DFT results

Q: What does r²SCAN+rVV10 give for an O atom (bonded to C and Si of the surface; accepting an H bond from O) of reacted atomic O (turned into CH3O (with CH3 from the slab, on Si)) on trimethylsilylated α-cristobalite SiO2(101) (2.4 OSiMe3/nm², 2.4 OH/nm²) (adsorption density 0.61 nm⁻²) (remark: one of several forms of this termination; other products may be lower)?
A: The d(O–C_surf) is 1.43 angstrom, the d(O–Si_surf) is 1.66 angstrom, the H···A contact length of the accepted hydrogen bond (D = O) is 1.68 angstrom and the height along the surface normal, measured from the adsorbate-free slab's topmost heavy atom is -2.1 angstrom.

Q: What does r²SCAN+rVV10 give for an O atom (in a molecule with no bond to the surface; bonded to C; accepting an H bond from N) of intact adsorbed HCOOH on amorphous Si3N4 with NH2 and NH surface densities of 4.3 and 4.3 nm⁻², respectively (adsorption density 0.86 nm⁻²) (remark: one small patch, and a learned potential made the glass; the surface is metastable, as it has a lower form)?
A: The O–C bond length is 1.22 angstrom, the H···A contact length of the accepted hydrogen bond (D = N) is 1.86 angstrom and the height along the surface normal, measured from the adsorbate-free slab's topmost heavy atom is 0.4 angstrom.